{"formula": "Ti5Ga3", "sg": "I4/mcm, tetragonal", "xc": "r2SCAN", "orbital-resolved DOS at E_F for Ti 3d (eV⁻¹ per Ti atom)": 0.62, "orbital-resolved DOS at E_F for Ga 4s (eV⁻¹ per Ga atom)": 0.007, "orbital-resolved DOS at E_F for Ga 4p (eV⁻¹ per Ga atom)": 0.13}
{"formula": "YZr3Ru4", "sg": "R-3m, rhombohedral", "xc": "r2SCAN", "orbital-resolved DOS at E_F for Y 4d (eV⁻¹ per Y atom)": 0.15, "orbital-resolved DOS at E_F for Zr 4d (eV⁻¹ per Zr atom)": 0.21, "orbital-resolved DOS at E_F for Ru 4d (eV⁻¹ per Ru atom)": 0.19}
{"formula": "Sr2RhIrN2", "sg": "Pmmm, orthorhombic", "xc": "r2SCAN", "orbital-resolved DOS at E_F for Sr 4d (eV⁻¹ per Sr atom)": 0.14, "orbital-resolved DOS at E_F for Rh 4d (eV⁻¹ per Rh atom)": 0.55, "orbital-resolved DOS at E_F for Ir 5d (eV⁻¹ per Ir atom)": 0.44, "orbital-resolved DOS at E_F for N 2p (eV⁻¹ per N atom)": 0.23}
{"formula": "La3YCu2", "sg": "Pmc2_1, orthorhombic", "xc": "r2SCAN", "orbital-resolved DOS at E_F for La 5d (eV⁻¹ per La atom)": 0.90, "orbital-resolved DOS at E_F for La 4f (eV⁻¹ per La atom)": 0.11, "orbital-resolved DOS at E_F for Y 4d (eV⁻¹ per Y atom)": 0.91, "orbital-resolved DOS at E_F for Cu 3d (eV⁻¹ per Cu atom)": 0.090}
{"formula": "Mg3PdBi", "sg": "P2_1/m, monoclinic", "xc": "r2SCAN", "orbital-resolved DOS at E_F for Pd 4d (eV⁻¹ per Pd atom)": 0.098, "orbital-resolved DOS at E_F for Bi 6s (eV⁻¹ per Bi atom)": 0.015, "orbital-resolved DOS at E_F for Bi 6p (eV⁻¹ per Bi atom)": 0.44}
{"formula": "Ta3NbMoS10", "sg": "R3m, rhombohedral", "xc": "r2SCAN+rVV10", "orbital-resolved DOS at E_F for Ta 5d (eV⁻¹ per Ta atom)": 0.30, "orbital-resolved DOS at E_F for Nb 4d (eV⁻¹ per Nb atom)": 0.35, "orbital-resolved DOS at E_F for Mo 4d (eV⁻¹ per Mo atom)": 0.082, "orbital-resolved DOS at E_F for S 3p (eV⁻¹ per S atom)": 0.037}
{"formula": "NiPd2Cu2", "sg": "C2/m, monoclinic", "xc": "r2SCAN", "orbital-resolved DOS at E_F for Ni 3d (eV⁻¹ per Ni atom)": 1.19, "orbital-resolved DOS at E_F for Pd 4d (eV⁻¹ per Pd atom)": 0.40, "orbital-resolved DOS at E_F for Cu 3d (eV⁻¹ per Cu atom)": 0.16}
{"formula": "BaRhInSn", "sg": "R3m", "xc": "r2SCAN", "orbital-resolved DOS at E_F for Ba 5d (eV⁻¹ per Ba atom)": 0.50, "orbital-resolved DOS at E_F for Rh 4d (eV⁻¹ per Rh atom)": 0.69, "orbital-resolved DOS at E_F for In 5s (eV⁻¹ per In atom)": 0.048, "orbital-resolved DOS at E_F for In 5p (eV⁻¹ per In atom)": 0.51, "orbital-resolved DOS at E_F for Sn 5s (eV⁻¹ per Sn atom)": 0.049, "orbital-resolved DOS at E_F for Sn 5p (eV⁻¹ per Sn atom)": 0.48}